At the GGA-PBEsol level, a (110) slab of cubic Al$_2$IrV (Fm$\bar{3}$m, no. 225) (t$_{film}$ = 6.4 Å) shows a theoretical band gap of 0.00 eV.